Calculations on a single In adatom on monolayer MoS2 with PBEsol (remark: the same calculation in r2SCAN+rVV10 missed its lab check on barriers) yield a lowest hopping diffusion barrier of 0.083 eV.
Calculations on a single Cu adatom on Mo(110) with Pd in a quarter of its top layer with r2SCAN+rVV10 (remark: not checked against measurements; the added element's arrangement is assumed) yield a lowest hopping diffusion barrier of 0.437 eV and an exchange diffusion barrier with a surface atom of 0.729 eV.
Calculations on a single Nb adatom on one layer of pseudomorphic Nb on Ta(110) with PBEsol (remark: not checked against measurements; functionals disagree on its spin; the added element's arrangement is assumed) yield a lowest hopping diffusion barrier of 0.292 eV.
With PBEsol, we obtain for a single Ir adatom on a pseudomorphic Rh monolayer on Ir(111) (remark: not checked against measurements; the added element's arrangement is assumed) a lowest hopping diffusion barrier of 0.252 eV.
With RPBE, we obtain for a single Rh adatom on Rh(111) with W in a quarter of its top layer (remark: not checked against measurements; the program warned about an electronic state; the added element's arrangement is assumed) a lowest hopping diffusion barrier of 1.019 eV.
Calculations on a single Co adatom on the Ru(0001) surface whose outermost layer is one-quarter Mn with PBEsol (remark: not checked against measurements; the added element's arrangement is assumed) yield a lowest hopping diffusion barrier of 0.370 eV.
Calculations on an individual Co atom on the (100) surface of Cu with RPBE (remark: the same calculation in r2SCAN+rVV10 missed its lab check on barriers) yield a lowest hopping diffusion barrier of 0.573 eV and an exchange diffusion barrier with a surface atom of 0.712 eV.
Calculations on a single W adatom on W(110) with 25% of the surface-layer atoms replaced by Sb with PBEsol (remark: not checked against measurements; the adatom is metastable, as it's lower once it enters or rearranges the surface; it may sink or react before it hops; the adatom is partly embedded, or the surface buckles under it; the added element's arrangement is assumed) yield a lowest hopping diffusion barrier of 1.296 eV and an exchange diffusion barrier with a surface atom of 0.208 eV.